Calculated properties

CO adsorbed on the Rh(111) surface precovered with 9.9 × 10^14 AlCl/cm², cell cross-section 1.01 nm^2 by rev-vdW-DF2 (remark: the layer rearranges into a higher form than its reference, and a lower one may exist; an adsorbed state may be short-lived) → shortest C–Rh bond length between adsorbate and surface 2.02 angstrom, intra-adsorbate C–O bond length 1.21 angstrom